Ti2Zn2C (space group R-3m, rhombohedral)
functional: HSE06
calculated electronic band gap: 0.00 eV